Simulation summary

CaIrInSn (Cmc21) (at 2 GPa) was studied in HSE, where its density of states within about 0.2 eV of the Fermi level equals 0.372 states/eV per atom. In$_{3}$TiCu$_{2}$O$_{6}$ (C2/m, monoclinic) was studied in r²SCAN, where its density equals 6.046 g/cm³, its mean distance to the nearest neighbour equals 1.951 Å, its lattice constant a equals 11.91 Å, its lattice constant b equals 10.03 Å, its lattice constant c equals 5.737 Å and its β of the conventional cell equals 99.37 °. ReO3-type WO$_{3}$ (P = 5 GPa) was studied in GGA-PBEsol, where its theoretical band gap equals 0.63 eV. Experiment gives WO3 (P21/c) at ambient pressure a band gap of 2.76 eV. MoPt$_{2}$ (Immm, orthorhombic) (biaxial ε$_{∥}$ = -2%, (010) plane) was studied in GGA-PBEsol, where its density of states within about 0.2 eV of the Fermi level equals 0.591 states/eV per atom, its mean Fermi velocity equals 5.614 10⁵ m/s, its energy relative to the unstrained cell equals 18.37 meV/atom and its mean in-plane stress, positive in tension equals -10.37 GPa.